First-principles data

At the GGA-PBEsol level, monoclinic BiSbAsPO8 (#6) (remark: doubtful: the cell and its end members may not have kept one structure) shows a ΔE_mix vs. Pm BiSbAs2O8 and Pm BiSbP2O8 of 7.869 meV/atom.